Simulation summary

With r²SCAN+U, we obtain for Fe$_{12}$O$_{13}$ (space group P-1) a magnetic moment of 0.00 μB per atom.
Calculations on wurtzite-derived Zn$_2$PN$_3$ with r²SCAN+rVV10 yield a magnetic moment of 0.00 μB per atom.
Calculations on CdSiSb2 (space group I-42d) with r²SCAN+rVV10 yield a magnetic moment of 0.00 μB per atom.
With HSE, we obtain for Ca$_2$AlPN$_4$ (space group Pmmn) a magnetic moment of 0.00 μB per atom.
With r²SCAN, we obtain for SrZnPF (space group P4/nmm) a magnetic moment of 0.00 μB per atom.
With r²SCANh, we obtain for KLuO$_2$ (space group R-3m) a magnetic moment of 0.00 μB per atom.
Calculations on La2Hf2O5S2 (space group I4/mmm) with r²SCAN yield a magnetic moment of 0.00 μB per atom.
With HSEsol, we obtain for Sn$_2$Te$_5$ (space group C2/m) a magnetic moment of 0.00 μB per atom.
Calculations on CuPt-ordered InGaP2 (space group R3m) with HSE yield a magnetic moment of 0.00 μB per atom.
With r²SCAN+U, we obtain for CaMg$_3$Ti$_4$O$_{12}$ (space group Im-3) a magnetic moment of 0.00 μB per atom.
Calculations on ordered ZnTe$_{0.5}$Se$_{0.5}$ (space group R3m) with r²SCAN+rVV10 yield a magnetic moment of 0.00 μB per atom.
With r²SCAN+rVV10, we obtain for PrRu2Ge2 (space group I4/mmm) (remark: 4f moments left out) a magnetic moment of 0.00 μB per atom.
With r²SCAN, we obtain for Mo$_2$CoB$_2$ (space group Immm) a magnetic moment of 0.00 μB per atom.
With r²SCANh, we obtain for lanthanum beryllate (space group C2/c) a magnetic moment of 0.00 μB per atom.
With HSEsol, we obtain for Al$_2$GeTe (space group P-4m2) a magnetic moment of 0.00 μB per atom.
With r²SCAN, we obtain for SrGa$_2$N$_2$ (space group R-3m) a magnetic moment of 0.00 μB per atom.
Calculations on Mg$_2$Ga$_2$Se$_4$S (space group P-3m1) with vdW-DF3-opt2 yield a magnetic moment of 0.00 μB per atom.
With r²SCAN, we obtain for LaPd4In2 (space group I4/mmm) a magnetic moment of 0.00 μB per atom.
Calculations on YRhO3 (space group Pnma) with r²SCAN yield a magnetic moment of 0.00 μB per atom.
With r²SCAN+rVV10, we obtain for bornhardtite (tricobalt tetraselenide) (remark: the magnetic order is undecided) a magnetic moment of 0.00 μB per atom.
Calculations on In2TeO6 (space group P321) with r²SCANh yield a magnetic moment of 0.00 μB per atom.
Calculations on BiCuP2Se6 (space group P-31c) with r²SCAN+rVV10 yield a magnetic moment of 0.00 μB per atom.
With r²SCAN, we obtain for Ba$_3$Sn$_2$ (space group P4/mbm) (remark: the magnetic order is undecided) a magnetic moment of 0.09 μB per atom.
Calculations on Ba$_4$Nb$_2$O$_9$ (space group P-6) with r²SCAN yield a magnetic moment of 0.00 μB per atom.